We ran PBEsol on GeHf3O8 (P2/m) and found that its CBM effective mass is 0.52 m_0.
We ran revPBE on InTaCl8 (P2) (remark: doubtful) and found that its CBM effective mass is 2.34 m_0.
When YLuSi2O7 (C2) (+1.6% axial strain along [001] at fixed cross-section) is calculated with r2SCAN, the CBM effective mass is 0.50 m_0.
When cesium thallium trichloride (CsTlCl3) (Fm-3m) is calculated with PBEsol, the CBM effective mass is 0.26 m_0.
We ran PBEsol on HfGeO4 (P-421m) (+2.4% biaxial strain in the (001) plane) and found that its CBM effective mass is 0.39 m_0.
When matlockite-type SrFCl (+3% axial strain along [100] at fixed cross-section) is calculated with r2SCAN, the CBM effective mass is 0.56 m_0.
We ran r2SCAN on a sheet of InS (+0.5% biaxial strain in its plane) and found that its CBM effective mass is 0.38 m_0.
When Te3MoO12 (Im-3m) is calculated with LDA, the CBM effective mass is 0.34 m_0.